## Na7BiS2 (space group I41md), (112) surface
r²SCAN+rVV10 results
remark: perhaps lowered by a distortion
surface energy γ: 0.43 J/m^2

## ScMnCo (space group Cmcm, orthorhombic)
r2SCAN results
B_0: 99 GPa